Simulation summary

YZn5 (#191) | DFT-r2SCAN (remark: another defect is cheaper) | lowest antisite pair formation energy 3.35 eV
Ag2BeGeSe4 (#82) | DFT-r2SCAN | lowest antisite pair formation energy 0.85 eV
iridarsenite (iridium diarsenide) | DFT-r2SCAN | lowest antisite pair formation energy 5.14 eV
Pr2Mn4Co13 (R3m) | DFT-r2SCAN | lowest antisite pair formation energy -0.38 eV